Calculated properties

According to DFT-r2SCAN, C19H20Ru [P-1] has a r2SCAN-calculated gap in the absence of spin-orbit effects of 2.36 eV.
At the r2SCAN+rVV10 level, monoclinic AuC3NH5Cl [P2_1/m] shows an average Bader charge of N of -1.50 e, an average Bader charge of H of 0.06 e, an average Bader charge of Au of 0.36 e, an average Bader charge of C of 0.46 e and an average Bader charge of Cl of -0.55 e.
According to DFT-r2SCAN, Y2Cu3Ga5 [Ibam] has a R(450 nm) of 50 %, a R(550 nm) of 51 %, a R(633 nm) of 48 % and a R(650 nm) of 49 %.
At the r2SCAN+U level, monoclinic VTaNaO5 [C2/c] shows an energy above hull (E_hull) of 62 meV atom⁻¹, a volumetric mass density of 5.30 g cm⁻³ and a formation energy with SOC of -2.735 eV/atom.
According to r2SCAN+rVV10, monoclinic Tb2CeCs2Se6 [C2/m] has a ΔH_f of -2.0 eV/atom.
According to DFT-r2SCAN, orthorhombic Ca3BCNCl2 [Pnma] has a B-site V_zz of -3.43 ×10²¹ V/m², a (V_xx − V_yy)/V_zz at the B site of 0.01, an abs(C_Q) for B of 3.36 MHz, a position of the highest-frequency peak in the boron NQR spectrum of 1.68 MHz, a C-site V_zz of -0.98 ×10²¹ V/m² and a (V_xx − V_yy)/V_zz at the C site of 0.27.
At the DFT-r2SCAN level, trigonal RbK3Te2O6 [P321] shows a calculated minimum vertical band gap in the presence of SOC of 4.02 eV.
At the DFT-r2SCAN level, tetragonal Rh5Y4La [P4/mmm] shows a N_5d(E_F) of La in states/(eV·La atom) of 0.45, a N_4f(E_F) of La in states/(eV·La atom) of 0.058, a N_4d(E_F) of Y in states/(eV·Y atom) of 0.28 and a N_4d(E_F) of Rh in states/(eV·Rh atom) of 0.42.
At the DFT-r2SCAN level, YIrPdGe2 [I-4m2] shows an Y 4d orbital occupancy per atom of 2.0, an occupied Y 4d band center relative to the Fermi level of -2.85 eV, an Ir 5d orbital occupancy per atom of 8.1, an occupied Ir 5d band center relative to the Fermi level of -3.18 eV, a Pd 4d orbital occupancy per atom of 9.2 and an occupied Pd 4d band center relative to the Fermi level of -4.09 eV.
According to DFT-r2SCAN, monoclinic Sc5CSe5 [C2/m] has a worst-axis resistivity scaling figure of merit ρ_0 × λ of 42.7 ×10⁻¹⁶ Ω m².
At the DFT-r2SCAN level, cubic AlAg4Y [F-43m] shows a modulus of rigidity (G) of 38.9 GPa, a tensile modulus of 103 GPa, a ν of 0.32, a volumetric mass density of 7.81 g cm⁻³, a hydrostatic bulk modulus of 96.3 GPa and a universal elastic anisotropy (A_U) of 0.28.
At the r2SCAN shifted to the HSE06 gap level, monoclinic Tm3PrS6 [P2_1/m] shows a long-wavelength refractive index of 2.49, an ε_∞ of 6.22, a refractive index at 589 nm of 2.66, a long-wavelength refractive-index anisotropy of 0.023, a birefringence Δn at 589 nm of 0.034 and a photon energy at which the direct absorption coefficient reaches 1 μm⁻¹ of 2.47 eV.
At the DFT-r2SCAN level, K2TaTe3O12 [R-3m] shows a Te 5p orbital occupancy per atom of 1.2, an occupied Te 5p band center relative to the Fermi level of -8.29 eV, an O 2p orbital occupancy per atom of 4.9 and an occupied O 2p band center relative to the Fermi level of -5.04 eV.
According to r2SCAN+rVV10, rhombohedral Cd5SeS4 [R3m] has an average Bader charge of Cd of 0.91 e, an average Bader charge of Se of -0.81 e and an average Bader charge of S of -0.93 e.
According to r2SCAN+rVV10, Rb3Pm2DyTe6 [C2/m] has a hole effective mass along b of 0.38 mₑ, a hole effective mass along the a axis of 0.38 mₑ and a m_h* (⊥ ab plane) of 2.4 mₑ.
At the r2SCAN+rVV10 level, tetragonal Al2TeSe4 [I4/m] shows a band gap pressure coefficient of -9.8 meV/GPa, a calculated derivative of the band gap with respect to ln V of 0.25 eV, a calculated change in the smallest direct energy gap per unit volumetric strain of 0.58 eV and a hydrostatic bulk modulus of 25.0 GPa.
According to r2SCAN+rVV10, La4Bi2N [P21/m] has a DOS at E_F with SOC of 0.59 per eV per atom.
According to DFT-r2SCAN, ScFeNiSi2 [I-4m2] has an average Bader charge of Sc of 1.64 e, an average Bader charge of Fe of -0.40 e, an average Bader charge of Ni of -0.70 e and an average Bader charge of Si of -0.27 e.
At the DFT-r2SCAN level, alpha-dimagnesium diphosphate shows a CBM effective mass of 0.49 mₑ.
According to DFT-r2SCAN, Rh2WGa [P4/mmm] has a worst-axis resistivity scaling figure of merit ρ_0 × λ of 12.7 ×10⁻¹⁶ Ω m².
At the DFT-r2SCAN level, monoclinic Ti4GeSb7 [Pm] shows a DOS at E_F with SOC of 0.36 per eV per atom.
According to DFT-r2SCAN, orthorhombic RhNi2Mn3As3 [Amm2] has an average Bader charge of Mn of 0.93 e, an average Bader charge of Ni of -0.04 e, an average Bader charge of Rh of -0.50 e and an average Bader charge of As of -0.74 e.
At the DFT-r2SCAN level, tetragonal RhCaGeSi2 [I4mm] shows a Ge-site V_zz of -8.39 ×10²¹ V/m², a (V_xx − V_yy)/V_zz at the Ge site of 0.00, an abs(C_Q) for Ge of 39.8 MHz, a position of the highest-frequency peak in the germanium NQR spectrum of 6.63 MHz, a Si-site V_zz of 5.93 ×10²¹ V/m² and a (V_xx − V_yy)/V_zz at the Si site of 0.02.
According to r2SCAN shifted to the HSE06 gap, rhombohedral BiY3Na4O8 [R-3m] has a photon energy at which the direct absorption coefficient reaches 1 μm⁻¹ of 4.57 eV, a calculated absorption onset relative to the band gap of 0.32 eV, a photon energy at which the direct absorption coefficient reaches 10 μm⁻¹ of 4.61 eV, an α at 589 nm (direct transitions only) of 0.00 per μm and an ideal PCE at 0.5 μm absorber thickness (direct transitions only) of 0.0 %.